MgLu2Al in Fm-3m was studied in PW91, where its softest optical mode frequency at q = 0 (negative if unstable) equals 103.3 cm^-1.
Within PBEsol, cubic In₂RuLi in Fm3̄m (+4.5% equibiaxial strain in (110)) is found to have a density of electronic states g(E) within roughly 0.2 eV on either side of the Fermi level of 0.522 states/eV per atom, an avg. Fermi velocity vF of 6.091 10⁵ m/s, a strain energy of 37.58 meV/atom and a mean biaxial stress (tension positive) of 7.387 GPa.
monoclinic ordered MnSe₀.₅Te₀.₅ in P2/m (+1.5% [001] uniaxial strain) was studied in r²SCAN, where its mean atomic volume equals 22.7 Å^3/atom.
monoclinic AlGa₂YP₄ in Pm was studied in PBEsol, where its ρ_calc equals 3.481 g/cm^3, its average nearest-neighbor distance equals 2.388 Å, its lattice constant a equals 6.490 Å, its unit-cell parameter b equals 3.945 Å, its c-axis lattice parameter equals 7.068 Å and its lattice angle β of the conventional cell equals 90.70 degrees.